First-principles data

Cs2CdCl3F (Immm) by HSE06 hybrid DFT => calculated least direct gap 5.36 eV, calculated band gap with spin-orbit coupling 4.93 eV
Li2VO2(PO4) (Pna2_1) by HSE06 hybrid DFT => calculated least direct gap 4.93 eV, calculated band gap with spin-orbit coupling 4.88 eV
C10H18AuClCuN4O4 (C2221) by HSE06 hybrid DFT => calculated least direct gap 3.96 eV, calculated band gap with spin-orbit coupling 3.95 eV
Rb2AuPuO6 (I4/mmm) by HSE06 hybrid DFT => calculated least direct gap 1.87 eV
NaAc5S8 (I-4) by HSE06 hybrid DFT => calculated least direct gap 3.18 eV, calculated band gap with spin-orbit coupling 3.06 eV, calculated least direct gap with spin-orbit coupling 3.06 eV
MnSbPoO6 (Cc) by HSE06 hybrid DFT => calculated least direct gap 2.70 eV, calculated band gap with spin-orbit coupling 2.35 eV
Cs2CdSnF6 (P4/mmm) by HSE06 hybrid DFT => calculated least direct gap 3.30 eV, calculated band gap with spin-orbit coupling 1.95 eV, calculated least direct gap with spin-orbit coupling 3.05 eV
RbInSe2 (C2/c) by r2SCAN+rVV10 => calculated least direct gap 2.13 eV